Calculated properties

Task: estimate the r²SCAN+rVV10 result for Heusler Fe₂VGa(110).
Answer: surface energy 2.49 J/m2

Task: estimate the r²SCAN+rVV10 result for Ba₃AgAu (space group Pnma, #62).
Answer: formation energy from the elements -0.38 eV/atom

Q: What does r²SCAN give for Co₁₆Si₇BP₈(102) (space group P1, #1) (no spin)?
A: The surface energy is 2.19 J/m2.

Task: estimate the r²SCAN result for IrCu₂Zn (space group Cmcm, #63).
Answer: mass density 12.66 g/cm^3, energy relative to competing phases 56 meV atom⁻¹, cohesive energy Ec 4.15 eV/atom and Fermi-level density of states 0.45 per eV per atom

Q: What does HSE06+D3 give for Zn₉O₈(OH)F (space group P2₁, #4)?
A: The average volume per atom is 11.4 Å^3/atom.

Q: What does r²SCAN give for Ba₃ZnO (space group I4/mcm, #140)?
A: The maximum magnetic moment on an individual atom is 0.28 μB, the spontaneous magnetization is 0.00 T, the unsigned degree of spin polarisation at EF is 0.00 % and the E(lowest non-FM order) − E(FM) is -42 meV per magnetic atom.

Task: estimate the r²SCAN result for ZrGe2Si (space group Cmcm).
Answer: mass density 6.19 g/cm^3, energy relative to competing phases 120 meV atom⁻¹, cohesive energy Ec 4.90 eV/atom and Fermi-level density of states 0.25 per eV per atom

Task: estimate the HSE result for KCuNpS3 (space group Cmcm) (remark: the magnetic order is undecided).
Answer: maximum magnetic moment on an individual atom 2.96 μB, spontaneous magnetization 0.24 T and E(lowest non-FM order) − E(FM) 8 meV per magnetic atom

Q: What does r²SCAN+rVV10 give for MgCd₃Te₄ (space group I4̄2m, #121)?
A: The mass density is 5.28 g/cm^3, the energy relative to competing phases is 2 meV atom⁻¹ and the cohesive energy Ec is 2.62 eV/atom.

Task: estimate the GGA-PBEsol result for B2 RuAl (space group Pm-3m).
Answer: B0 221 GPa
Experimentally, it has a bulk modulus of 208 GPa.

Q: What does HSE give for HfGe7Se16 (space group P-4)?
A: The theoretical E_gap is 2.01 eV.

Q: What does r²SCAN give for KBa₂Pd₂ (space group P6₃/mmc, #194) (no spin)?
A: The formation energy from the elements is -0.27 eV/atom.

Task: estimate the HSE result for Ag₂BiBrF₄ (space group C2/m, #12).
Answer: formation energy from the elements -1.62 eV/atom

Task: estimate the r²SCAN+rVV10 result for 1T-germanium disulfide (space group P3̄m1, #164).
Answer: theoretical E_gap 0.93 eV
When GeS2 (phase not stated) is measured, the band gap is 3.4 eV.

Task: estimate the r²SCAN+U ΔSCF, scaled to measurement result for CaGd₂BeAl₂Si₂O₁₂ (space group I4₁/acd, #142).
Answer: estimated lowest 4f→5d absorption energy of Ce³⁺ 2.45 eV

Task: estimate the r²SCAN result for ScRh₆SiAs₃ (space group P6̄m2, #187).
Answer: B0 208 GPa

Q: What does r²SCAN give for hexagonal Laves phase zirconium dialuminide (slab: large)?
A: The hydrogen adsorption energy calculated with the r²SCAN functional is -0.81 eV, the nitrogen adsorption energy calculated with the r²SCAN functional is -2.11 eV and the hydrogen adsorption energy minus nitrogen adsorption energy with the r2SCAN meta-GGA functional is 1.30 eV.

Q: What does r²SCAN give for K₅TeSe₂ (space group I4/m, #87)?
A: The G is 11 GPa and the Young's modulus E is 28 GPa.

Q: What does r²SCAN+rVV10 give for AgAl(AsO₄)F (space group C2/c, #15)?
A: The average volume per atom is 11.3 Å^3/atom.

Task: estimate the r²SCAN, against HSE06's band edges result for interstitial Cu in Sr₃Al₂O₅F₂ (space group I4/mmm, #139).
Answer: donor ionization energy ΔED from the conduction band edge 2.87 eV, acceptor ionisation energy (EA − EV) 2.10 eV and deepest defect level measured from the nearest band edge 2.10 eV

Task: estimate the HSE result for Cr₃Nb₉S₁₆ (space group P6̄, #174).
Answer: theoretical E_gap 0.00 eV

Q: What does r²SCAN+U give for LiMg₂Al₂VO₈ (space group Imm2, #44)?
A: The average volume per atom is 10.0 Å^3/atom.

Task: estimate the r²SCAN result for Al₂Si₈C₇N₃ (space group P4̄m2, #115).
Answer: magnetic moment 0.00 Bohr magnetons per atom

Task: estimate the r²SCAN result for Li₅AgO₄ (space group Fddd, #70).
Answer: G 44 GPa and Young's modulus E 113 GPa

Q: What does a hydrogen-like model (on r²SCAN+rVV10's band mass) give for interstitial H in Cu2BeSiTe4 (space group Pmn21) (remark: a hydrogen-like estimate)?
A: The acceptor ionisation energy (EA − EV) is 0.04 eV and the deepest defect level measured from the nearest band edge is 0.04 eV.

Q: What does r²SCAN give for ScZr3O3 (space group Pm-3m)?
A: The average volume per atom is 13.3 Å^3/atom.

Task: estimate the r²SCAN, against HSE06's band edges result for interstitial H in In2Si2O7 (space group C2/m).
Answer: donor ionization energy ΔED from the conduction band edge 0.34 eV, deepest defect level measured from the nearest band edge 0.34 eV and E_f(H_i⁺) at the VBM referenced to H₂(g) -2.17 eV

Task: estimate the r²SCAN+rVV10 result for BaLu₂Hf₄S₁₂ (space group C2/m, #12).
Answer: mass density 5.51 g/cm^3, energy relative to competing phases 18 meV atom⁻¹ and cohesive energy Ec 5.98 eV/atom

Q: What does r²SCAN+rVV10 give for MgCuGaSn3As6 (space group P21) (element: Sn)?
A: The site-to-site spread in ¹¹⁹Sn isomer shift (δ_max − δ_min) is 0.01 mm/s and the ¹¹⁹Sn quadrupole splitting is 1.55 mm/s.

Q: What does r²SCAN+rVV10 give for the (110) surface of rock-salt SnSe (space group Fm-3m)?
A: The surface energy is 0.36 J/m2.

Q: What does r²SCAN+rVV10 give for V2W2O11 (space group C2/m)?
A: The theoretical minimum direct band gap is 1.62 eV.

Q: What does r²SCAN+rVV10 give for Ti2S3 (space group P63/mmc)?
A: The mass density is 3.57 g/cm^3, the energy relative to competing phases is 100 meV atom⁻¹, the cohesive energy Ec is 5.38 eV/atom and the Fermi-level density of states is 0.39 per eV per atom.
As measured, Ti2S3 (phase not stated) has a density of 3.56 g/cm³ (298 K).